Within RPBE+D3+SOC, Sn2Te2SSe (Cm, monoclinic) (remark: doubtful: it includes the strain energy of another functional's geometry) is found to have a Sn2S3Se–Sn2Te3Se mixing energy (Cm endmembers as reference) of 46.06 meV/atom.